Computed values

r2SCAN predicts that a Zn atom (bonded to 4 O; 2.40 Å from the defect) at interstitial H (charge +1; as a hydroxyl; nearest metals Zn at 2.4 Å, In at 2.5 Å, Zn at 2.5 Å, In at 2.6 Å and Zn at 3.0 Å) in indium zinc oxide (amorphous, 1 In per 3 Zn) (remark: such values missed their lab check; a learned potential made the glass) has a ⁶⁷Zn C_Q of -29.7 MHz and an asymmetry parameter η of the electric field gradient tensor of 0.22.

HSE06 gives a vacancy of Si next to interstitial F in 4H-SiC (P63mc) (on the quasi-cubic site of Si, net spin 1 μB at charge -2 and 0 μB at charge -3) a mass-weighted lattice relaxation ΔQ between the -2 and -3 charge states of 1.17 amu^½ Å and a largest shift in atomic position between the relaxed -2 and -3 charge states of 0.20 Å.

ωB97M-V//ωB97X-D3(BJ) predicts that the gas-phase dissociation SiF3(hmds)⁺ → SiF3 + hmds⁺ (rearranged) (hmds: bis(trimethylsilyl)amido) (remark: not checked against measurements) has a fragmentation energy at 0 K of 2.00 eV.

r2SCAN predicts that sphalerite-structure GaN:(Mg,Sn) with 4.17 at.% Mg and 4.17 at.% Sn relative to all cations (stress-free, one quasi-random Ga44Mg2Sn2N48 cell) (remark: not checked against measurements) has an a-axis length of 4.526 Å.

LAK on r²SCAN geometries gives an O atom (bonded to 1 In and 2 Ga; 3.62 Å from the defect) at interstitial H (charge +1; as a hydroxyl; nearest metals In at 2.4 Å, Ga at 2.4 Å, Ga at 2.5 Å, In at 2.6 Å and In at 3.8 Å) in indium gallium oxide (amorphous, 1 In per 1 Ga) (remark: such values missed their lab check; a learned potential made the glass) a nuclear quadrupole coupling constant C_Q of ¹⁷O of 3.17 MHz.

r²SCAN+rVV10 predicts that CH3/m-HfO2(-111) (clean surface) (coverage 0.76 per nm², intact) (remark: not checked against measurements) has an E_ad (negative values indicate attraction to the surface) of -0.52 eV.

HSE06 (relaxed in HSE06) gives V_O defect in amorphous In-Mg oxide, In/Mg = 5/1 (mean over sites) (remark: a learned potential made the glass; not checked against measurements; the RPA puts such levels lower in energy; leaves out sites that trap nothing, so probably too deep for the whole film; some of its traps are shallow in r2SCAN, and may ionise in a larger cell) a (2+/0) defect level below the bottom of the conduction band of -0.53 eV, a CTL (+2/0) depth from the CBM, including any downhill hop at each charge of -0.71 eV and a depth of the +2/0 charge-transition level below the conduction-band minimum, same site for both charge states of -0.26 eV.

ωB97M-V/SMD//B3LYP-D4 with 12 explicit outer waters predicts that the 2-electron reduction of [GeF2(OH)2(H2O)2] to [GeOF2]²⁻ in water with release of 3 H2O (remark: the method's mean absolute error on like measurements is 0.19 V) has an E° vs SHE of -0.73 V.

r²SCAN+rVV10 predicts that tetragonal (P42/nmc) Hf0.5Zr0.5O2 with Ba on 6.25% of the cation sites and compensating vacancies on 3.12% of the O sites (clamped to the polar phase's (111) plane at 0% biaxial strain, in its own lowest orientation, one quasi-random Hf15Zr15Ba2O62 cell) (remark: the tetragonal cell is distorted, and is tetragonal only on average) has an average AIM (Bader) charge of Ba of 1.55 e, an average AIM (Bader) charge of Hf of 2.72 e, an average AIM (Bader) charge of Zr of 2.69 e and an average AIM (Bader) charge of O of -1.36 e.

r²SCAN+rVV10//rev-vdW-DF2 predicts that cleavage of Si3H8* into SiH3SiHSiH3* + H* on a NiSi2(111) slab terminated by Si and pre-covered by 7.8 CO per nm² (1.15 nm² cell) (remark: the same calculation in rev-vdW-DF2 missed its lab check on clean surfaces' barriers; the layer has a lower arrangement that the search missed; counts from the reactant's rearranged layer; the top may be too high, as its layer is in a higher form than the reactant's; the layer is metastable) has a transition-state energy relative to the gas-phase reactant of 0.32 eV and a difference in gas-referenced transition-state energy between the covered and clean surfaces (covered − clean) of 0.31 eV.

r2SCAN predicts that InGaZnO4 (R3m) with Lu on 6.25% of the Ga sites (7.7×10²⁰ cm⁻³) (crystal with Ga and Zn in separate layers, periodic array of neutral dopants, at the undoped r2SCAN lattice, no spin-orbit coupling) (remark: not checked against measurements) has a ratio of doped to pristine conduction band velocity where E_F would lie with one electron per dopant, corrected for the array's zone folding of 0.99, an unfolded CB spectral weight at E_F assuming 1 e⁻ per dopant of 98 %, a site-projected CB weight on Lu (at the filling level for 1 electron/dopant) of 0.6 % and a fraction of the conduction band on the replaced host atom prior to doping, at the filling level for one electron per dopant of 1.0 %.

HSE06 on r²SCAN geometries gives an O atom (bonded to 2 In and 2 Ga at 1.88 to 2.32 Å) in indium gallium oxide (amorphous, 1 In per 5 Ga) (defect-free, quenched sample 8) (remark: such values missed their lab check; a learned potential made the glass) a nuclear quadrupole coupling constant C_Q of ¹⁷O of 1.88 MHz.

r2SCAN gives near-interface O vacancy in HfO2/GaN(0001) (3.9 Å into the amorphous HfO2 from interface 2, the N face, (000-1), of GaN against HfO2, at a site bonded to 4 Hf) (remark: one site in one model; a metastable level in HSE06; the same calculation in HSE06 missed its lab check) a (+1/0) charge transition level above the VBM of GaN of 2.16 eV.

r2SCAN predicts that a Ga atom (bonded to 4 O; to 5 O without the defect; 2.54 Å from the defect) at an O vacancy with one H 2.3 Å away (charge -1; as H on metal; the missing O was bonded to 1 In, 2 Ga and 1 Zn; the metals nearest to the vacant site are Ga at 1.6 Å, In at 1.7 Å, Ga at 2.5 Å, Zn at 2.6 Å and In at 3.7 Å) in amorphous mixed oxide of indium, gallium and zinc in the atomic proportions 1:2:1 (remark: such values missed their lab check; a learned potential made the glass; metals trap two of the electrons, and in HSE06 such forms are almost never as stable as charge +1) has a ⁷¹Ga quadrupolar coupling constant C_Q of -22.7 MHz and an asymmetry parameter η of the electric field gradient tensor of 0.32.

HSE06 ΔSCF on r²SCAN geometries gives N on P's site next to a vacancy of Ga in zinc-blende GaP (F-43m) (charge -3, atom: P with 3 Ga at 2.31 to 2.32 Å, 2.1 Å from the defect) (remark: such values missed their lab check, which had only other elements; one k-point can split like atoms by about 0.3 eV) a P 2p core-level shift (CLS) referenced to the ideal bulk crystal of -1.67 eV.

rev-vdW-DF2 predicts that an ordered monolayer of the phosphonic acid C8H19O3P (R-PO(OH)2 → RPO3* + H2, R = octyl) on (111) face of bare rhodium (4.02 molecules per nm², 1 per cell) (remark: this kind of calculation missed its lab check) has a height of the monolayer's topmost atom above that of the uncoated surface, excluding hydrogen atoms of 10.5 Å.